r2SCAN+rVV10 run on Ba3RuFe2O9 (space group P-3m1), Co substituting for Fe, 1 in 4 finished: substitution energy = 1.5 eV